With r²SCAN, we obtain for manganese substituted on a Ti site at the CSL interface between C54-type TiSi$_{2}$(001) and bcc Ta(110) (1 solute atom per 1.18 nm², 6:15 surface cell match, 10.7° rotation, Ta strained by 1.6% and 0.2%, a < b < c setting) (remark: not checked against measurements; an idealized interface, with no sites tried inside the Ta) a lowest segregation energy, referenced to a substitutional site in bulk TiSi$_{2}$ (negative values favour segregation) of -0.82 eV.

Calculations on phosphorus substituted on a Si site at the CSL interface between C54-type TiSi$_{2}$(001) and bilayer graphene (1 solute/0.59 nm², 1:4 surface cells, twisted by 0.1°, graphene strained by -2.8% and -3.4% in plane, shortest axis a and longest c) with RPBE+D4 (remark: not checked against measurements; an idealized interface, with no sites tried inside the graphene) yield a lowest segregation energy, referenced to a substitutional site in bulk TiSi$_{2}$ (negative values favour segregation) of -0.44 eV.

With r²SCAN, we obtain for Mn-for-Si substitution at the coherent TiSi$_{2}$(C54)(001)/O-terminated SiO$_{2}$(α-quartz)(0001) interface (substituting on the most open Si site, one solute atom per 0.59 nm², matched at 1:1 surface cells, rotated by 0.1°, SiO2 strained by -2.9% and -3.4%, with a the shortest axis and c the longest) (remark: not checked against measurements; an idealized interface, with no sites tried inside the SiO2) an E$_{seg}$ vs. substitutional solute in bulk TiSi$_{2}$ (E$_{seg}$ < 0: segregation favored) of -0.35 eV.